DFT results

r2SCAN+rVV10 gives one titanium atom on an unsupported, defect-free monolayer of 1H-MoS2 (at its adsorption site) a Bader charge of Ti of 1.24 e, a Hirshfeld moment of Ti of 2.02 μB, a net spin moment of 4 μB, a shortest Ti-S distance of 2.33 Å and a shortest Ti-Mo distance of 2.99 Å.

rev-vdW-DF2 predicts that an ordered monolayer of the phosphonic acid C6H6F9O3P (R-PO(OH)2 → RPO3H* + H*, R = 1H,1H,2H,2H-perfluorohexyl, H* on a surface anion) on bare Cu2O(111) (3.23 molecules per nm², 1 per cell) (remark: a non-stoichiometric surface may be more stable; includes a rearrangement of the surface) has a number of gauche bonds in the tails of 0 per cell, a mean number of bonds to the surface of 1 per molecule and a bond length from the molecule's O to the surface's Cu of 1.86 Å.

harmonic transition-state theory on RPBE//rev-vdW-DF2 gives H abstraction from adsorbed cyclo[CH2CH2CH2CH2CH2CH2CH2CH2] giving adsorbed cyclo[CH2CH2CH2CH2CH2CH2CH2CH] and adsorbed H on Al-terminated θ-CuAl2(001) a log10 of the backward rate constant in s⁻¹ (300 °C, per site at unit coverages) of 2.8 and a log10 of the reaction probability per collision from the gas (300 °C) of -19.7.

rev-vdW-DF2 gives solid Ga(C7H9N)Cl2H (C7H9N has SMILES Cc1cncc(C)c1) (P21/c molecular crystal with 4 formula units in the primitive unit cell) (remark: this method missed its lab check on differences between like compounds; probably too high, as the crystal has no thermal expansion or disorder) a sublimation entropy at 298 K and 1 bar of 224 J/(mol K).

LAK on r2SCAN geometries gives a Ga atom (bonded to 6 O; 3.68 Å from the defect) at interstitial H (charge -1; as a hydroxyl; nearest metals In at 2.4 Å, In at 2.5 Å, Ga at 2.8 Å, In at 2.9 Å and In at 3.0 Å) in a-In-Ga-O (cation ratio In:Ga = 1:1) (remark: such values missed their lab check; a learned potential made the glass; it may ionize in a larger cell; metals trap two of the electrons, and in HSE06 such forms are almost never as stable as charge +1; includes a lasting rearrangement of the glass) a quadrupole coupling C_Q of ⁷¹Ga of 12.6 MHz.

r2SCAN meta-GGA gives a freestanding 0.59-nm-thick (101)-oriented thin film of MoSi2 (I4/mmm, #139) (conduction along [010] at 300 K, partitioned by atomic-sphere projection weights, slab of 6 atomic layers cleaved to leave Si 0.99 Å above the underlying Mo plane on each face, ordered array of 7.4 Cl adatoms per nm² on the upper face) (remark: the adsorbed atoms are so close that they probably repel and overlap) a share of the ballistic conductance (on the adsorbed Cl) of 1.0 %, a share of the ballistic conductance (layer 1 from the top, Si) of 1.7 %, a share of the ballistic conductance (layer 2 from the top, Mo) of 30.7 %, a share of the ballistic conductance (layer 3 from the top, Si) of 2.5 %, a share of the ballistic conductance (layer 4 from the top, Si) of 2.5 % and a share of the ballistic conductance (layer 5 from the top, Mo) of 50.9 %.

r2SCAN meta-GGA gives an O atom (bonded to 3 In and 1 Ga; 3.43 Å from the defect) at interstitial H (charge +1; as a hydroxyl; nearest metals Zn at 2.4 Å, Ga at 2.5 Å, In at 2.6 Å, In at 2.9 Å and Ga at 3.0 Å) in amorphous In-Ga-Zn oxide (In:Ga:Zn = 3:2:1) (remark: such values missed their lab check; a learned potential made the glass) a quadrupole coupling C_Q of ¹⁷O of -2.52 MHz and a field-gradient asymmetry η of 0.51.

RPBE + Boltzmann transport gives AlB2-type ScB2 (P6/mmm) (remark: the same calculation in r2SCAN missed its lab check) a phonon-limited resistivity at 673 K (along a) of 26.1 μΩ cm, a phonon-limited resistivity at 673 K (along c) of 30.2 μΩ cm and a phonon-limited resistivity at 673 K (averaged over directions) of 27.3 μΩ cm.

transition-state theory on r2SCAN+rVV10 predicts that the reaction F* + H* → HF (ligand's removal by adsorbed hydrogen; following HF → F* + H*) on bare Ru(0001) (1.01 nm² cell) (remark: not checked against measurements) has a log10 of the rate constant of crossing the barrier in s⁻¹ (100 °C) of -3.3, a log10 of the rate constant of crossing the barrier in s⁻¹ (200 °C) of 0.3, a log10 of the rate constant of crossing the barrier in s⁻¹ (300 °C) of 2.6 and a log10 of the rate constant of crossing the barrier in s⁻¹ (400 °C) of 4.3.

transition-state theory with Eckart tunneling on PW6B95-D3(BJ)//ωB97X-D3(BJ) gives the homogeneous gas reaction HfF4 + CH3 → HfF3 + CH3F (abstraction route) (remark: not checked against measurements; strong spin-orbit coupling is left out) a log10 of the rate constant in cm³ molecule⁻¹ s⁻¹ (100 °C, high-pressure limit) of -38.6, a log10 of the rate constant in cm³ molecule⁻¹ s⁻¹ (200 °C, high-pressure limit) of -33.0, a log10 of the rate constant in cm³ molecule⁻¹ s⁻¹ (300 °C, high-pressure limit) of -29.3 and a log10 of the rate constant in cm³ molecule⁻¹ s⁻¹ (400 °C, high-pressure limit) of -26.6.

r2SCAN meta-GGA predicts that an O atom (bonded to 3 In; 3.27 Å from the defect) at interstitial H (charge -1; as H on metal; nearest metals In at 1.7 Å, In at 2.0 Å, In at 3.0 Å, In at 3.1 Å and In at 3.1 Å) in amorphous In2O3 (a-In2O3) (remark: not checked against measurements; a learned potential made the glass; usually not the lowest form at this charge; includes a lasting rearrangement of the glass; without the cell's charged background, about 0.2 eV higher per unit of positive charge; with the core hole its sign may differ) has an initial-state O 1s binding-energy shift (relative to its element's mean in the defect-free film) of -0.38 eV and an initial-state O 1s binding-energy shift (relative to the same atom without the defect) of 0.10 eV.

r2SCAN+rVV10 gives MoCl5 adsorbed on a full inhibitor layer of (dimethylamino)dimethyl(octyl)silane (bound by SiMe2(nOct)(NMe2) → SiC11H26N* + CH3*; 1.3 per nm²), less one molecule per cell, on bare W(110) (1.48 nm² cell) (remark: not checked against measurements; the inhibitors move aside, over an unknown barrier) a molecular adsorption energy (negative if bound) of -6.85 eV.

HSE06 hybrid DFT predicts that Te_Ga in free-standing monolayer GaTe (remark: such sites, shapes and spins missed their lab check) has a net spin moment (charge +1) of 0.0 μB, a net spin moment (charge 0) of 1 μB, a net spin moment (charge -1) of 0.0 μB and a net spin moment (charge -2) of 1 μB.

harmonic transition-state theory on RPBE//rev-vdW-DF2 gives the surface reaction Al(CH3)3Cl(ads) + ScCl2(ads) → Al(CH3)2Cl(ads) + Sc(CH3)Cl2(ads) on Al/Sc-terminated Al3Sc(111) (remark: an adsorbate has partly split; the saddle is only one stage's, and another may be higher; DFT didn't follow the whole path) a log10 of the forward rate constant in s⁻¹ (200 °C, per site at unit coverages) of 10.4, a log10 of the forward rate constant in s⁻¹ (300 °C, per site at unit coverages) of 10.7 and a log10 of the forward rate constant in s⁻¹ (400 °C, per site at unit coverages) of 11.0.

r2SCAN on r2SCAN+rVV10 geometries predicts that a Si atom (in a molecule with no bond to the surface; bonded to N and 3 C) of intact adsorbed SiMe3(NMe2) on OH-terminated amorphous InGaZnO4 (6.9 OH nm⁻²) (at a coverage of 0.86/nm²) (remark: one small patch, and a learned potential made the glass; the surface is metastable, as it has a lower form) has a Bader charge of Si (ground state) of 2.85 e, a Bader charge of Si (with the core hole, counting its charge) of 2.10 e and an adsorbate's gain of Bader electrons with the core hole (which overstates the charge transfer) of 0.09.

LAK + Boltzmann transport with a constant mean free path gives C15 Pt2Ca (Fd-3m, #227) (DFT-r2SCAN optimised crystal structure) (remark: the same calculation in r2SCAN missed its lab check; the mean Hall coefficient's sign depends on the scattering that is assumed) an ordinary weak-field Hall coefficient at 295 K (negative if electron-like) of -0.534 ×10⁻¹⁰ m³/C.

rev-vdW-DF2//r2SCAN+rVV10 gives the reaction MoCl5 → MoCl4* + Cl* at a full inhibitor layer of (dimethylamino)trimethylsilane (bound by SiMe3(NMe2) + H* → SiC3H9* + C2H7N; 2.5 per nm²), less one molecule per cell, on amorphous HfO2 surface with an OH density of 6.7 nm⁻² (cell footprint 1.19 nm²) (remark: not checked against measurements; one patch of a glass that a learned potential made) a transition-state energy (relative to the separated reactants) of -0.19 eV, an activation barrier (from the adsorbed state) of 1.63 eV, a shift of the transition-state energy by the inhibitor (inhibited less uninhibited surface, each at its best site) of 1.97 eV and a reaction energy (from the separated reactants to the adsorbed products) of -0.81 eV.

PBEsol ΔSCF on r2SCAN+rVV10 geometries gives a C atom (bonded to 3 H and C) of intact adsorbed EtCOOH on clean Si-Co-Si trilayer-terminated CoSi2(111) (at a coverage of 0.91/nm²) (remark: not checked against measurements; at best metastable, as a reacted form is lower; the hole is probably overscreened in this small cell; a charge-transfer final state, so the main line may lie higher) a core-level C 1s binding-energy shift (relative to C bonded to 3 H and C in gaseous EtCOOH, after adding the adsorbate-free surface's work function) of -0.04 eV.

HSE06 hybrid DFT predicts that interstitial C near the interface of SiO2 on the polar faces of 4H-SiC (0.9 Å into the amorphous SiO2 from interface 2, the C face, (000-1), of 4H-SiC against SiO2, bonded to 2 O + 1 Si at charge +1, bonded to 2 O + 2 Si at charge -2) (remark: one site in one model; includes a wider rearrangement of the stack; the defect moves or rebonds away from this site; its depth differs with its charge; this method missed its lab check) has an effective correlation energy U (charge 0) of 3.71 eV.

r2SCAN+rVV10 predicts that iodoethane adsorbed on clean molybdenum (110) surface (cell footprint 1.12 nm²) has a change in the cell's dipole moment on adsorption (positive if its positive end points outward) of 0.52 e Å, a change in work function on adsorption of -0.87 eV, a zero-point correction to the adsorption energy of -0.02 eV and a harmonic entropy of adsorption (250 °C, 1 bar) of -157 J/(mol K).

r2SCAN+rVV10 gives the band of the symmetric stretch of H bonded to two Ga (mixed with the antisymmetric stretch of H bonded to two Ga; one mode per cell) at the reacting site after the step H2(g) → H* + H* (at an adatom and the nearest rest atom (bare Ga and bare Ga)) on clean GaN(0001)-2×2 with Ga adatoms (cell covering 1.0 square nanometres) (remark: not checked against measurements; the product may have lower forms) an infrared intensity (per cell, field normal to the surface) of 0.9 km/mol.

PBEsol on rescaled r2SCAN geometries gives an isolated [110] wire in vacuum, 0.44 nm in diameter, of RhSi (P213, #198) (periodic Rh4Si4 cell of 8 atoms, current parallel to the wire, at 300 K) (remark: not checked against measurements; partly reconstructed from the ideal cut) a ballistic conductance (Fermi level shifted by -0.2 eV) of 1.10 G₀, a ballistic conductance (Fermi level shifted by -0.1 eV) of 1.21 G₀, a ballistic conductance (Fermi level shifted by +0.1 eV) of 1.01 G₀ and a ballistic conductance (Fermi level shifted by +0.2 eV) of 0.984 G₀.

r2SCAN-D4/SMD//B3LYP-D4 with no outer waters and a literature proton hydration energy gives the ionization equilibrium [WO(OH)4(H2O)]⁻ ⇌ H⁺ + [WO(OH)5]²⁻ in water (remark: the same calculation in ωB97M-V/SMD missed its lab check; the method's mean absolute error on like measurements is 4.0 log units) a pKa at 25 °C of 17.6.

r2SCAN+rVV10 gives one Ar atom in non-crystalline Al3O3N (migration bottleneck of one amorphous cell, 7 Al, 2 N and 5 O in the ring, nearest atom of the unperturbed glass 0.81 Å from the centre, shortest contact Ar···Al = 2.39 Å) (remark: a learned potential made the glass; bonds of the glass change; a lower path may be missing) a length of the hop over the barrier of 2.7 Å, a largest net move of an atom of the glass in the hop over the barrier of 1.0 Å, a barrier of that single hop from its shallower side (at coarser settings) of 0.65 eV and a barrier of that single hop from its deeper side (at coarser settings) of 0.83 eV.

r2SCAN+rVV10 predicts that the reaction [C2H3O2]* + Ru(tmm)(CO)3 → [C2H3O2]Ru(tmm)(CO)2* + CO (Ru(tmm)(CO)3 = tricarbonyl(trimethylenemethane)ruthenium) at a full inhibitor layer of acetic acid (bound by AcOH + OH* → C2H3O2* + H2O; 3.8 per nm²), less one molecule per cell, on non-crystalline RuO2 skin on Ru(0001) carrying 3.8 OH groups per nm² (native oxide of ruthenium, modelled) (cell footprint 1.57 nm²) (remark: an unconfirmed saddle; one patch of a glass that a learned potential made; the reference layer relaxed to a lower form) has a reacting Ru-O distance at the transition state of 2.76 Å and a reacting Ru-C distance at the transition state of 2.76 Å.

r2SCAN+rVV10 predicts that a freestanding Hf0.5Zr0.5O2 membrane with (111) faces and 5 cation layers, derived from the polar oIII polymorph (Pca2_1) (polar axis along c, alternating Hf and Zr planes, 2 OH⁻ adsorbed on the positive surface and 2 H⁺ on the negative surface per 45 Å² cell) (remark: not checked against measurements; it may have no barrier to the lower form; sensitive to the arrangement of H; only metastable; the k-mesh can miss a band edge) has an ionisation energy (polarization's positive face) of 5.77 eV, an ionisation energy (polarization's negative face) of 5.49 eV, an electron affinity (polarization's positive face) of 1.57 eV, an electron affinity (polarization's negative face) of 1.30 eV and a calculated band gap (counting any surface states) of 4.20 eV.

HSE06 on r2SCAN+rVV10 geometries predicts that wurtzite Al0.67Sc0.33N with 8.33% Mg on the cation sublattice and 8.33% O on the anion sublattice (zero stress, one Al28Sc16Mg4N44O4 SQS supercell, best unconstrained minimum-energy path found for switching 48 f.u.) (remark: not checked against measurements) has a switching barrier of 55.3 meV per formula unit.

LAK on r2SCAN geometries predicts that an In atom (bonded to 7 O; to 6 O without the defect; 2.81 Å from the defect) at interstitial H (charge -1; as a hydroxyl; nearest metals Zn at 2.4 Å, Zn at 2.5 Å, In at 2.6 Å, In at 2.6 Å and In at 2.8 Å) in a-In-Zn-O (cation ratio In:Zn = 1:2) (remark: such values missed their lab check, which had only other elements; a learned potential made the glass; it may ionize in a larger cell; metals trap two of the electrons, and in HSE06 such forms are almost never as stable as charge +1; includes a lasting rearrangement of the glass) has a quadrupole coupling C_Q of ¹¹⁵In of 162 MHz.

optB88-vdW//r2SCAN+rVV10 gives the reaction C2H5S* + H* → EtSH at a full inhibitor layer of ethanethiol (bound by EtSH + OH* → C2H5S* + H2O; 4.5 per nm²) on amorphous Al2O3 surface with an OH density of 7.2 nm⁻² (cell footprint 1.11 nm²) (remark: r2SCAN+rVV10 missed its lab check on layers' densities and losses; one patch of a glass that a learned potential made; the slab has a lower form) a reaction energy (to the adsorbed products) of 0.80 eV, a reaction energy (to the separated products) of 2.06 eV and a desorption energy of the gaseous product of 1.26 eV.

r2SCAN+rVV10 gives one magnesium atom on an unsupported, defect-free monolayer of 1H-MoSe2 (at its adsorption site) (remark: this method missed its lab check) a distance from the sheet's mid-plane of 3.79 Å.

r2SCAN meta-GGA gives wurtzite GaN alloyed with In at 16.7% of the cation sites ((0001) growth plane, +2% biaxial strain, disorder represented by a single quasi-random Ga40In8N48 supercell) (remark: not checked against measurements) a longitudinal sound speed along c at open circuit of 7.35 km/s.

r2SCAN+rVV10 gives the reaction N-H* + MoCl5 → N-MoCl4* + HCl at a full inhibitor layer of benzotriazole (bound by benzotriazole + NH2* → C6H4N3* + NH3; 3.4 per nm²), less one molecule per cell, on a-Si3N4 with 4.3 NH2/nm² and 4.3 NH/nm² (cell footprint 1.16 nm²) (remark: not checked against measurements; from a constrained structure, not a true saddle; its edge-sharing tetrahedra may be unusually reactive; one patch of a glass that a learned potential made; the products lie above the transition state; the slab has a lower form) a transition-state energy (relative to the separated reactants) of -0.78 eV and a shift of the transition-state energy by the inhibitor (inhibited less uninhibited surface, each at its best site) of 0.22 eV.